First-principles data

| formula | space group | system | functional | remark | result | lab value |
|---|---|---|---|---|---|---|
| hexagonal BaTiO3 | P63/mmc | Na substituting for Ba (site 1 of 2), 1 in 6 | HISS | doubtful | calculated maximum gap around the Fermi energy 2.814 eV | BaTiO3 (perovskite): band gap = 3.2 eV (approximate, undoped) |
| Bi2Se3 | P-1 | neutral Cu interstitial, 30-atom cell | HSE06 | - | calculated maximum gap around the Fermi energy 1.382 eV; calculated gap between the highest occupied and lowest unoccupied levels 0.000 eV | undoped Bi2Se3 (tetradymite, R-3m): band gap = 0.27 eV (298 K) |
| pseudobrookite-type Ti2MgO5 | - | point defect Fe_Mg, 1 in 6 | DD-RSH-CAM | doubtful | calculated maximum gap around the Fermi energy 3.324 eV | undoped Ti2MgO5 (pseudobrookite, Cmcm): band gap = 3.4 eV |
| Ag3LiCl4 | I-42m, No. 121 | - | PBE0 | - | calculated maximum gap around the Fermi energy 4.158 eV; calculated gap between the highest occupied and lowest unoccupied levels 4.158 eV | - |
| CdCu2SiS4 | Pmn2_1, No. 31 | point defect Mn_Si, 1 in 4 | HSE06 | - | calculated maximum gap around the Fermi energy 1.688 eV; calculated gap between the highest occupied and lowest unoccupied levels 0.000 eV; total magnetization of the cell 3 μ_B; highest spin moment of any atom 3.986 μ_B | undoped CdCu2SiS4 (orthorhombic, Pmn21): band gap = 2.45 eV |
| La2TaN3O | Immm | neutral Ta interstitial, 35-atom cell | PBEsol | - | calculated maximum gap around the Fermi energy 0.632 eV; calculated gap between the highest occupied and lowest unoccupied levels 0.000 eV | - |
| Pb4SSe2Te | Cmmm, No. 65 | - | HISS | - | calculated maximum gap around the Fermi energy 0.832 eV; calculated gap between the highest occupied and lowest unoccupied levels 0.832 eV | - |
| Ga2CdSe2Te2 | C2, No. 5 | neutral point defect V_Cd, 35-atom cell | HSE06 | - | calculated maximum gap around the Fermi energy 1.759 eV | - |